compound  symmetry  theory  remark  energy of mixing from CuI and CuCl in the F-43m structure [meV/atom]
Cu4I3Cl  P-43m  WC  doubtful: it includes the strain energy of another functional's geometry  21.94